Computed values

DFT (r2SCAN) gives an O atom (neighbours Ga at 1.82 Å (which has 3 O), Ga at 1.96 Å (5 O), In at 2.14 Å (6 O); 3.2 Å from the defect) at an O vacancy (charge +1; the missing O was bonded to 2 In and 1 Ga; nearest metals Ga at 1.9 Å, In at 2.1 Å, In at 3.0 Å, Ga at 3.7 Å and Ga at 3.7 Å) in InGaZnO4 (amorphous) (remark: not checked against measurements; a learned potential made the glass; it may ionize in a larger cell; this form is never the stable one in HSE06) a one-third of the trace of the ¹⁷O hyperfine tensor of -39.5 MHz, a smallest-magnitude principal value of the ¹⁷O hyperfine tensor of -32.2 MHz, an oxygen-17 principal hyperfine parameter A of intermediate magnitude of -32.4 MHz and a largest-magnitude ¹⁷O A-tensor principal component of -54.1 MHz.